Simulation summary

yttrium gallium aluminum nitride (YGa3Al2N6) (space group Cm, no. 8); DFT-PBE; density: 4.891 g/cm³; mean distance to the nearest neighbour: 1.942 Å; lattice constant a: 10.83 Å; lattice constant b: 3.261 Å; lattice constant c: 9.233 Å; β of the conventional cell: 114.7 °
LiZnN (space group F-43m); DFT-PBE; bulk modulus: 114 GPa
cobalt zirconium tin hydride (Co2ZrSnH6) (space group Amm2, no. 38), -0.8% isotropic strain within the (001) plane; DFT-PBEsol; volume: 8.4 Å³ per atom
Pt8Ge3Si5 (space group Pm, no. 6); PET-MAD-S 1.6 (machine-learned potential); volume: 15.6 Å³ per atom